Calculated properties

When tetragonal La2PtCuC (P4/mmm) is calculated with SevenNet-0 (machine-learned potential) (remark: without LO-TO splitting), the top zone-centre optical mode is 137 1/cm.